Computed values

r2SCAN+U gives CoNb2O6 (Pbcn) (temp. 300 K) a frequency below which heat is carried (50%) of 68 cm-1 and a frequency below which heat is carried (90%) of 191 cm-1.
r2SCAN+U and HSE06 predicts that CoFeCrO4 (Imma) has an electronic permittivity of 5.22, an ionic permittivity of 5.23, a refractive index of 2.29, a birefringence of 0.110, a reflectance below the gap of 0.153 and an electronic polarisability of 10.2 Å³ per formula unit.
r2SCAN predicts that V2GaC (P63/mmc) has a plasma energy of 4.0 eV, a root mean square Fermi speed of 0.35 ×10⁶ m/s, a states of both spins at Fermi level of 0.60 per eV per atom, an electron phonon coupling lambda of 0.32, a transport electron phonon coupling of 0.36 and a phonon energy below which half of the transport coupling lies of 32 meV.
r2SCAN+rVV10 predicts that BCl3 (P63/m) has a mean phonon frequency (B) of 683 cm-1 and a mean phonon frequency (Cl) of 182 cm-1.
r2SCAN predicts that Ir2S3 (R-3c) has a strongest infrared line of 398 cm-1, a strongest infrared line's intensity of 207 km/mol, a total infrared intensity of 487 km/mol and a highest polar longitudinal frequency of 404 cm-1.
r2SCAN+rVV10 predicts that Ag2CdSiTe4 (I-42m) (temp. 300 K) has a median free path (heat carriers) of 17 nm, a median speed (heat carriers) of 1.4 km/s and a median lifetime (heat carriers) of 9.6 ps.
r2SCAN predicts that ZnIn2GeO6 (R3) has a largest longitudinal e of 2.79 C/m², a largest longitudinal d of 12.4 pC/N, a largest shear d of 15.1 pC/N, a size of hydrostatic d of 15.9 pC/N, a largest longitudinal g of 66.3 mV m/N and a largest thickness coupling k2 of 17.4 %.
r2SCAN+rVV10 predicts that NaLi2AcBi2 (P-3m1) (at 600 K) has a cubic forces at classical thermal displacements percent of harmonic of 29, a four phonon percent of heat carrying phonons scattering of 23 and a tunnelling percent of conductivity of 4.
r2SCAN+U predicts that Ba2NiIrO6 (Fm-3m) has a vibrational free energy (50 K) of 55 meV/atom, a vibrational free energy (100 K) of 53 meV/atom, a vibrational free energy (200 K) of 42 meV/atom, a vibrational free energy (298 K) of 22 meV/atom, a vibrational free energy (600 K) of -78 meV/atom and a vibrational free energy (1000 K) of -267 meV/atom.
r2SCAN gives CaGe(BO3)2 (R-3) a mean phonon frequency (Ca) of 212 cm-1, a mean phonon frequency (Ge) of 283 cm-1, a mean phonon frequency (B) of 908 cm-1 and a mean phonon frequency (O) of 538 cm-1.
HSE06 with spin–orbit coupling gives holes in C2H9NO6P2 (P-1) a Seebeck coefficient at 900 K (doping 1e+18 per cm³) of 778 μV/K, a Seebeck coefficient at 900 K (doping 1e+19 per cm³) of 579 μV/K, a Seebeck coefficient at 900 K (doping 1e+20 per cm³) of 381 μV/K and a Seebeck coefficient at 900 K (doping 1e+21 per cm³) of 183 μV/K.
r2SCAN with spin–orbit coupling predicts that electrons in NH6AsO4 (I-42d) has a Seebeck coefficient at 600 K (doping 1e+18 per cm³) of -502 μV/K, a Seebeck coefficient at 600 K (doping 1e+19 per cm³) of -306 μV/K and a Seebeck coefficient at 600 K (doping 1e+20 per cm³) of -130 μV/K.
r2SCAN predicts that Ca4PtO6 (R-3c) (temp. 600 K) has a lattice thermal conductivity (a) of 1.9 W/(m K), a lattice thermal conductivity (b) of 1.9 W/(m K) and a lattice thermal conductivity (c) of 2.8 W/(m K).
r2SCAN gives FeGa (R-3m) a highest phonon frequency of 304 cm-1, a mean phonon frequency of 175 cm-1, a Debye temperature of the mean phonon frequency of 337 K, a widest phonon gap of 11 cm-1, a zero point energy of 32.6 meV/atom and an isochoric specific heat at 298 K of 0.372 J/(g K).
r2SCAN+rVV10 gives defect chalcopyrite HgGa2Te4 (I-4) (at 300 K) a frequency below which heat is carried (50%) of 21 cm-1 and a frequency below which heat is carried (90%) of 54 cm-1.
r2SCAN gives RbIO4 (I41/a) a highest polar longitudinal frequency of 884 cm-1.
HSE06 with spin–orbit coupling predicts that holes in Ag2HgSiTe3Se (Cm) has a Seebeck coefficient at 900 K (doping 1e+18 per cm³) of 502 μV/K, a Seebeck coefficient at 900 K (doping 1e+19 per cm³) of 398 μV/K, a Seebeck coefficient at 900 K (doping 1e+20 per cm³) of 227 μV/K and a Seebeck coefficient at 900 K (doping 1e+21 per cm³) of 108 μV/K.
r2SCAN gives perovskite HoScO3 (temp. 300 K) a median free path (heat carriers) of 15 nm, a median speed (heat carriers) of 2.9 km/s and a median lifetime (heat carriers) of 4.8 ps.
r2SCAN predicts that Ca2PtN2 (I4/mmm) (temp. 600 K) has a frequency below which heat is carried in 100 nm grains (50%) of 76 cm-1 and a frequency below which heat is carried in 100 nm grains (90%) of 222 cm-1.
HSE06 with spin–orbit coupling predicts that holes in vacancy-ordered double perovskite Cs2PtCl6 (remark: The holes are so heavy that they may hop rather than move in bands, which the calculation assumes) has a Seebeck coefficient at 300 K (doping 1e+18 per cm³) of 746 μV/K, a Seebeck coefficient at 300 K (doping 1e+19 per cm³) of 548 μV/K, a Seebeck coefficient at 300 K (doping 1e+20 per cm³) of 350 μV/K and a Seebeck coefficient at 300 K (doping 1e+21 per cm³) of 150 μV/K.
HSE06 with spin–orbit coupling predicts that electrons in Sr3Ta2O8 (C2/c) has a Seebeck coefficient at 900 K (doping 1e+18 per cm³) of -778 μV/K, a Seebeck coefficient at 900 K (doping 1e+19 per cm³) of -579 μV/K, a Seebeck coefficient at 900 K (doping 1e+20 per cm³) of -381 μV/K and a Seebeck coefficient at 900 K (doping 1e+21 per cm³) of -183 μV/K.
r2SCAN predicts that Y6MoO12 (R-3) has a highest phonon frequency of 763 cm-1, a mean phonon frequency of 334 cm-1, a Debye temperature of the mean phonon frequency of 641 K, a widest phonon gap of 61 cm-1, a zero point energy of 62.2 meV/atom and an isochoric specific heat at 298 K of 0.455 J/(g K).
r2SCAN+rVV10 and r2SCAN gives cotunnite-type BaBrCl a strongest Raman line of 135 cm-1, a strongest Raman line percent of area of 22, a strongest Raman line efficiency of 41 ×10⁻⁹ per cm per sr, a total Raman efficiency of 180 ×10⁻⁹ per cm per sr and a mean electronic permittivity of 3.19.
r2SCAN and r2SCAN+rVV10 gives BaS3 (P2_12_12) (remark: signs depend on the cell's orientation) a Pockels coefficient (r41) of -0.50 pm/V, a Pockels coefficient (r63) of -0.48 pm/V and a Pockels coefficient (r52) of 0.15 pm/V.